Computed values

fcc iridium (Fm3̄m, #225), [110] axis strained uniaxially by +1.6% by HSE06 => calculated band gap 0.00 eV [observed: unstrained Ir (fcc, Fm-3m): band gap = 0 eV (a metal, no gap)]